Computed values

According to ωB97M-V/SMD//B3LYP-D4, the aqueous cleavage of the Si-Si bond of Si(BH3⁻)(SiH3)(OH)-SiH3 (a cluster model of silicon with boron) by HF (3 additional explicit water molecules, 1 M etchant, direct pathway without adduct formation) (remark: this method missed its lab check) has an overall free-energy barrier ΔG‡ (25 °C, largest climb from the reactants or any earlier minimum) of 97.2 kJ/mol, a log10 k (Eyring, per bond, k in s⁻¹, 25 °C, 1 M etchant) of -4.2 and a per-bond log_10(k<sub>TST</sub>/L mol⁻¹ s⁻¹) at 25 °C in the dilute limit of -4.2.
At the LAK on r2SCAN geometries level, a Zn atom (neighbours O at 1.86, 1.92 and 2.01 Å; nearest metal Zn at 2.91 Å; 2.82 Å from the defect) at interstitial H (charge +1; as a hydroxyl; nearest metals Zn at 2.3 Å, In at 2.7 Å, Zn at 2.7 Å, Zn at 2.8 Å and In at 2.8 Å) in a-In-Zn-O (cation ratio In:Zn = 1:3) (remark: such values missed their lab check; a learned potential made the glass) shows a ⁶⁷Zn C_Q of 42.9 MHz and an EFG asymmetry parameter η of 0.45.
According to transition-state theory on optB88-vdW//r2SCAN+rVV10, the reaction O-H* + Ru(EtCp)2 → O-Ru(EtCp)* + EtCpH (Ru(EtCp)2 = bis(ethylcyclopentadienyl)ruthenium) at a full inhibitor layer of (dimethylamino)trimethylsilane (bound by SiMe3(NMe2) + H* → SiC3H9* + C2H7N; 2.8 per nm²), less one molecule per cell, on amorphous SiO2 with 4.1 OH per nm² (1.45 nm² cell, gas at 10 Pa) (remark: not checked against measurements; one patch of a glass that a learned potential made; the slab has a lower form; with estimated vibrations) has an Arrhenius activation energy of the reaction from the adsorbed state at 250 °C of 2.40 eV, a log k (base 10, k in s⁻¹) for the surface reaction from the adsorbed state at 250 °C of -12.0, a base-10 logarithm of the reverse rate coefficient in s⁻¹ at 250 °C of 2.8, a k<sub>B</sub> T² d ln k<sub>des</sub>/dT for the gaseous product at 250 °C of 1.33 eV, a base-10 logarithm of the product desorption rate constant in s⁻¹ at 250 °C of 4.9 and a log10 γ (γ = reaction probability per collision) at 250 °C of -21.4.
At the r2SCAN+rVV10 level, charge-compensated Y-doped tetragonal ZrO<sub>2</sub> (P42/nmc) with Y on 6.25% of cation sites and vacancies on 1.56% of O sites (epitaxial constraint: polar phase (111), biaxial strain -1%, orientation of lowest energy for this phase, 1 SQS, Zr<sub>30</sub>Y<sub>2</sub>O<sub>63</sub>) shows an effective coordination of Y atoms of 7.7, an average first-shell bond length of Y of 2.310 Å, an effective coordination of Zr atoms of 6.8, an average first-shell bond length of Zr of 2.156 Å, an effective coordination of O atoms of 3.5 and an average first-shell bond length of O of 2.164 Å.
At the r2SCAN with HSE06 band edges level, Zr<sub>C</sub> in 3C-carborundum (dopant-favourable growth limit, (Δμ_Zr, Δμ_C) = (-1.96, -0.58) eV with respect to the elements) (remark: not converged with the cell's size; not checked against measurements) shows a formation energy in the +2 charge state with the Fermi level at the valence band maximum of 7.44 eV, a formation energy in the +1 charge state with the Fermi level at the valence band maximum of 8.88 eV, a formation energy in the 0 charge state with the Fermi level at the valence band maximum of 10.57 eV, a formation energy in the -1 charge state with the Fermi level at the valence band maximum of 13.44 eV and a formation energy with the Fermi level at midgap of 9.67 eV.
At the r2SCAN-D4//ωB97X-D3(BJ) level, gaseous BH(AsH3) (name: (arsine)hydridoboron) (remark: not checked against measurements; a ground state's spin is unsure; a species has a lower, rearranged form; the neutral has a lower form) shows a first vertical ionization energy of 7.25 eV, an AIE (cation rearranges) of 6.56 eV, a vertical electron affinity EA_v of 0.14 eV and an adiabatic EA (anion rearranges during geometry optimization) of 3.61 eV.
According to r2SCAN+rVV10, the reaction Si-O + H2 → Si-H + H-O of one molecule with one Si-O bond in methyl-terminated OSG (SiCOH) with Me/Si = 1.0 (Si<sub>22</sub>C<sub>22</sub>O<sub>33</sub>H<sub>66</sub> cell) (at one 1.63 Å bond picked for a low product, with the attacked Si bonded to 3 O and 1 C, and the leaving O to 2 Si at an angle of 135° to the bond, in the product) (remark: the glass is a bond-switching model) has a net atomic charge on the attacked Si (Bader) of 3.01 e, a QTAIM charge of the leaving O atom of -1.48 e, a net Bader charge on the reacting molecule's attacking H of -0.68 e and a net Bader charge on the transferring H of 0.66 e.
At the r2SCAN+rVV10 level, tetrakis(tert-butoxo)hafnium adsorbed on a full inhibitor layer of ethanol (bound by EtOH + OH* → C2H5O* + H2O; 5.9 per nm²) on a-HfO<sub>2</sub> with a surface OH coverage of 6.7 per nm² (lateral cell area: 1.19 nm²) (remark: not checked against measurements; crowded by its periodic images; one patch of a glass that a learned potential made) shows an adsorption energy of the intact molecule, negative when bound of -0.98 eV.
According to LDA, TiO<sub>2</sub> in the anatase structure with Ti-site substitution of 1 Si per 8 f.u. ((101) film at -2% biaxial strain, space group Cm, the ideal anatase cell's axes) (remark: the same calculation in r2SCAN+rVV10 missed its lab check; r2SCAN+rVV10 missed a lab check of how strain shifts anatase's soft mode) has a wavenumber of the soft transverse optical phonon polarised along a of 276 cm⁻¹, a frequency of the b-polarised soft phonon of 280 cm⁻¹, a soft-mode frequency along the c axis of 385 cm⁻¹, a Δε<sub>soft</sub>/ε<sub>ion</sub> along a of 0.16, a soft-mode share of the b-axis lattice permittivity of 0.24 and a soft-mode fraction of the ionic dielectric tensor component ε<sub>ion</sub>,cc of 0.39.
At the PBEsol level, the Σ51 (551)[1-10] symmetric tilt grain boundary in rock-salt HfN (remark: not checked against measurements; a lower structure may exist) shows a work of separation of the interface of 3.77 J/m².
At the r2SCAN-D4/SMD//B3LYP-D4 with no outer waters and a literature proton hydration energy level, the reaction of [Mo(OH)<sub>4</sub>(H<sub>2</sub>O)<sub>2</sub>] with H⁺ and Cl⁻ in water to give [MoCl(OH)<sub>3</sub>(H<sub>2</sub>O)<sub>2</sub>] and H<sub>2</sub>O (remark: not checked against measurements, and ωB97M-V/SMD's mean absolute error on binding constants is 8.1 log units) shows a log K at 25 °C of 14.3.
According to LAK + Landauer transport, an asymmetric Σ9 (5 5 11)/(1 1 13) grain boundary in FCC Cu with tilt axis [1-10] (remark: the same calculation in r2SCAN missed its lab check; may depend on the cell's size) has an AR of 0.128 fΩ m², an electron reflection coefficient R (mean), (5 5 11) side incidence of 13.2 %, an electron reflection coefficient R (mean), (1 1 13) side incidence of 11.8 % and a Landauer conductance per unit area of 0.9798 ×10¹⁵ S/m².
At the optB88-vdW//r2SCAN+rVV10 level, the reaction [C2H5S]* + Hf(NMe2)4 → NMe2* + [C2H5S]Hf(NMe2)3 (Hf(NMe2)4 = tetrakis(dimethylamido)hafnium) at a full inhibitor layer of ethanethiol (bound by EtSH → C2H5S* + ½ H2; 6.1 per nm²), less one molecule per cell, on clean tungsten (110) surface (lateral cell area: 1.48 nm²) (remark: not checked against measurements; from a constrained structure, not a true saddle) shows an E<sub>TS</sub> relative to the separated reactants of 1.09 eV and a surface reaction barrier starting from the adsorbed state of 1.81 eV.
According to CCSD(T)//ωB97X-D3(BJ), the YF<sub>2</sub> + F⁻ channel of DEA to gaseous YF<sub>3</sub> (remark: not checked against measurements) has a thermodynamic threshold (T = 0 K) of 3.36 eV.
At the r2SCAN level, V<sub>As</sub> in aluminium arsenide (in the q = +1 charge state) (remark: such values missed their lab check) shows an initial-state As 3d core-level binding-energy shift relative to the perfect crystal, averaged over 12 atoms 4.0 Å from the defect center of 0.38 eV.
According to PBEsol, the band of the C-H stretch of CH3 bonded to C (the highest in wavenumber of 3 such; one mode per cell) at the reacting site after the step Hf(NEtMe)4 → Hf(NEtMe)3* + NEtMe* on pristine β-Si<sub>3</sub>N<sub>4</sub>(0001) (lateral cell size 1.5 nm²) (remark: not checked against measurements; the product may have lower forms; rough, from few k-points) has a total in-plane IR intensity per cell (both components added) of 29 km/mol.
At the ωB97X-D3(BJ) level, the gas-phase silylation WH2Cp2 + SiH4 → WH2(SiH3)Cp + CpH shows a singlet TS entropy with respect to the isolated reactants (step 2 of 2, 298 K, 1 bar) of -136.9 J/(mol K) and a ΔZPE‡ relative to separated reactants (singlet path, step 2 of 2) of 1.9 kJ/mol.
According to PBEsol on HSE06 geometries, Mn<sub>Ga</sub> in indium gallium zinc oxide (P2/m) (Ga and Zn ordered in rows, charge 0, spin 2, about Cs symmetry, nucleus: In with 6 O at 2.15 to 2.27 Å, 3.66 Å from the atom with the most spin) (remark: the isotropic part lacks core polarization) has a ¹¹⁵In isotropic hyperfine constant of 13.9 MHz and an axial hyperfine parameter b for indium-115 (with A∥ = a + 2b) of 0.85 MHz.
According to r2SCAN-D4/SMD//B3LYP-D4, the aqueous reaction HF + Si(OH)(SiH3)3 → SiF(OH)(SiH3)2 + SiH4 (undissociated molecules at 1 mol/L in pure water, no explicit solvent) (remark: checked against only a few measurements; the continuum hydrates HF too weakly) has a ΔG<sub>rxn</sub> at 25 °C of -126.1 kJ/mol.
At the HISS + transition-state theory with a kT/h prefactor level, a regular Al-O bond near the interface of Al2O3 on Ga-terminated GaAs(001) (1.2 Å into the amorphous Al2O3 from interface 1, the upper cation-terminated (001) face of GaAs against Al2O3, total charge 0, reaction: Al-O + H2O → Al-OH + H-O) (remark: one path at one site in one model; not checked against measurements) shows a log₁₀ of the forward reaction rate (s⁻¹) including zero-point energy at 125 °C of 0.9 and a log₁₀ of the forward reaction rate (s⁻¹) including zero-point energy at 400 °C of 6.0.
At the r2SCAN on r2SCAN+rVV10 geometries level, an O atom (bonded to C, and to Ga of the surface) of intact adsorbed acetic acid on clean GaAs(110) (surface concentration Γ = 0.74 nm⁻²) shows a ground-state Bader charge of O of -1.26 e.
At the RPBE//rev-vdW-DF2 level, the reaction H2* → 2 H* on Ru(0001) precovered with 2.0 tmm per nm² (1.02 nm² cell, tmm: trimethylenemethane) (remark: not checked against measurements) shows a ΔE<sub>rxn</sub> (species adsorbed separately) of -0.73 eV.
At the RPBE level, a single Mo adatom on uncoated RuO<sub>2</sub>(110) (adsorption only, no surface reaction) (remark: the same calculation in r2SCAN+rVV10 missed its lab check; rests on an intact structure that is metastable against reacting with the surface; the slab's magnetism may be an artefact) shows an energy released on adsorbing a free atom from vacuum (positive if exothermic) of 3.75 eV.
According to r2SCAN, antimony substituted for silicon at the (011) twin boundary in MnP-structured NiSi (1 solute atom per 0.66 nm²) (remark: not checked against measurements) has a Rice-Wang strengthening energy per solute atom (positive = strengthening, negative = embrittling), solute in its most stable site on either fracture surface of -2.16 eV, a W<sub>sep</sub>(segregated) − W<sub>sep</sub>(clean), solute at the lowest-energy site on either fracture surface of -0.52 J/m² and a surface binding energy of the solute with respect to a substitutional site in bulk NiSi, most stable site on either fracture surface, negative for binding of -2.41 eV.
According to r2SCAN, an O atom (bonded to 2 Ga and 1 Zn; 3.18 Å from the defect) at interstitial H (charge -1; as a hydroxyl; nearest metals Ga at 2.4 Å, Zn at 2.6 Å, In at 2.7 Å, In at 2.7 Å and Zn at 3.0 Å) in amorphous In-Ga-Zn-O (In:Ga:Zn = 1:3:6) (remark: such values missed their lab check; a learned potential made the glass; metals trap two of the electrons, and in HSE06 such forms are almost never as stable as charge +1) has a ¹⁷O quadrupolar coupling constant C_Q of 4.81 MHz and an EFG asymmetry parameter η of 0.58.
According to ωB97M-V/C-PCM//B3LYP-D4, the SiH(GeH<sub>3</sub>)(OH)-GeH<sub>3</sub> + HO<sub>2</sub>⁻ reaction in aqueous solution (Si–Ge bond oxidation, SiGe cluster model) (extra explicit H2O: 3, etchant: 1 mol/L, reaction type: multistep oxidation) (remark: this method missed its lab check; the change with temperature is unreliable; ωB97M-V's barriers for Ge and SiGe are far above those from measured etch rates) has a log10 k (Eyring, per bond, k in s⁻¹, 80 °C, 1 M etchant) of 7.4.
According to PBE0-D3(BJ), gaseous HfF4(thf) (thf: tetrahydrofuran) has an electric dipole moment of 6.73 D, a HOMO eigenvalue of -8.88 eV, a theoretical ΔE<sub>HOMO</sub>-LUMO of 8.35 eV, a vibrational zero-point energy of 334.0 kJ/mol, a S⦵(298 K) of 483 J/(mol K) and a harmonic ν̃ of the most intense IR band of 621 cm⁻¹.
According to r2SCAN+rVV10//rev-vdW-DF2, palladium triphosphide (Im-3) (remark: not checked against measurements; counts from a falsely ferromagnetic state of an element) has a formation free energy at 200 °C with harmonic phonons, referenced to solid Pd and black phosphorus of -0.282 eV per atom, a formation free energy at 300 °C with harmonic phonons, referenced to solid Pd and black phosphorus of -0.280 eV per atom and a formation free energy at 400 °C with harmonic phonons, referenced to solid Pd and black phosphorus of -0.278 eV per atom.
At the ωB97M-V//r2SCAN+rVV10 level, adsorbed SiH<sub>3</sub>(NiPr<sub>2</sub>) on a bare α-Al<sub>2</sub>O<sub>3</sub> (0001) surface (coverage 0.73 per nm², reacted: split into SiC6H16N (on Al and O) and H (on Al), 1 Si-H bond opened) (remark: not checked against measurements; other products may be lower) shows an E<sub>ads</sub> for reactive adsorption from the gas phase (negative if exothermic) of -2.32 eV.
According to rev-vdW-DF2 on r2SCAN+rVV10 geometries, a single Zn atom on free-standing graphene with a V4 pore formed by removing a C atom together with its three nearest neighbours, 6 rim atoms each capped by one H (remark: not checked against measurements) has a cross-layer diffusion barrier starting at the landing site of 1.56 eV.
At the LDA level, antiparallel bilayer ZrSe<sub>2</sub> sliding from AbC AcB to AbC BaC stacking (anion sites in capitals, lowest plane first, at a biaxial strain of -2%) (remark: the same calculation in r2SCAN+rVV10 missed its lab check; rough, as the gap is nearly or fully closed) shows a shear domain wall thickness in the FK model of 4.13 nm.
According to PBEsol, a 90° ferroelectric domain wall lying in the (101) plane of Pca2_1 Hf<sub>0.5</sub>Zr<sub>0.5</sub>O<sub>2</sub> in the head-to-tail configuration (a twin that exchanges a and c, by the operation (c,b,a), cations ordered in planes that alternate along b) (remark: not checked against measurements) has a domain wall formation energy per unit area of 342.5 mJ/m², an E<sub>b</sub> for whole-wall migration by one step, oxygen staying within its cation tetrahedron of 143.0 mJ/m² and a ΔP across the wall (O staying in its cation tetrahedron) of 75.7 μC/cm2.